orthorhombic InYBa2S5 (Cmc2_1), holes
functional: r2SCAN+SOC
highest power factor over relaxation time (with a coefficient of at least 100 microvolt per K, 300 K): 5.4 ×10¹⁰ W/(m K² s)

rhombohedral WScN3 (R3c), electron transport
functional: HSE06+SOC
highest power factor over relaxation time (300 K): 11 ×10¹⁰ W/(m K² s)
highest power factor over relaxation time (600 K): 35 ×10¹⁰ W/(m K² s)
highest power factor over relaxation time (900 K): 65 ×10¹⁰ W/(m K² s)